Simulation summary

When the Ga vacancy adjacent to B at the Ga position in ZB GaAs (charge -2, spin 1/2, about Cs symmetry, nucleus: As with 3 Ga at 2.42 to 2.45 Å, 3.78 Å from the atom with the most spin, mean of 2 alike) is calculated with HSE06 (remark: the isotropic part lacks core polarization; in a test radical the isotropic part was over 25% off the all-electron value), the ⁷⁵As isotropic hfcc is 119 MHz and the axial hyperfine interaction parameter b for ⁷⁵As (where A∥ = a + 2b) is 11.5 MHz.